Calculated properties

- the Al-rich antiphase boundary on (1 0 0) with displacement vector 1/2[1 -1 1] in CsCl-type IrAl: r2SCAN (remark: not checked against measurements) antiphase boundary energy at the chemical potential of elemental Al 0.675 J m⁻²
- the Ru-rich antiphase boundary on (1 1 1) with displacement vector 1/2[1 -1 1] in CsCl-type RuAl: PBEsol (remark: not checked against measurements) antiphase boundary energy at the chemical potential of elemental Al 2.051 J m⁻²
- antiphase boundary on (1 1 1) with displacement vector 1/2[1 -1 0] in L12 Al3Sc: PBEsol (remark: not checked against measurements) APB energy 0.559 J m⁻²
- the antiphase boundary on (0 0 1) with displacement vector 1/2[1 0 0] in fluorite CoSi2: RPBE (remark: not checked against measurements) APB energy 0.609 J m⁻²
- (3 1 0) APB with antiphase vector 1/2[1 -1 1] in NiAl (CsCl prototype): PBEsol (remark: not checked against measurements) APB energy 1.177 J m⁻²
- the antiphase boundary on (0 0 1) with displacement vector 1/2[1 -1 0] in L12 Al3Li: r2SCAN (remark: not checked against measurements) APB energy 0.101 J m⁻²